Calculated properties

At the transition-state theory on HSE06-D3(BJ)//r2SCAN+rVV10 (no better than guessing on published processes) level, the initial uptake of PH3 with no inhibitor on bare Si(100), with buckled dimers (p(2×2)) versus amorphous Si2N2O with 1.7 NH2, 3.4 OH and 3.4 NH per nm² (precursor at 10 Pa) (remark: r2SCAN+rVV10 missed its lab check on sticking probabilities; first steps on ideal surfaces, not a film's selectivity; one patch of a glass that a learned potential made; the limits are for a further step that takes 1 s or no time; the slab has a lower form; this approach missed its lab check on selectivity; uptake on bare Si may be too low) shows a lower bound for the base-10 logarithm of the ratio of uptake rates on clean, unterminated Si versus Si2N2O at 400 °C of 14.9, a lower bound for the base-10 logarithm of the ratio of uptake rates on clean, unterminated Si versus Si2N2O at 500 °C of 11.8, a lower bound for the base-10 logarithm of the ratio of uptake rates on clean, unterminated Si versus Si2N2O at 600 °C of 9.0, an upper bound on log10 of the ratio of the uptake rate on bare Si to that on Si2N2O at 400 °C of 17.8, an upper bound on log10 of the ratio of the uptake rate on bare Si to that on Si2N2O at 500 °C of 17.5 and an upper bound on log10 of the ratio of the uptake rate on bare Si to that on Si2N2O at 600 °C of 15.9.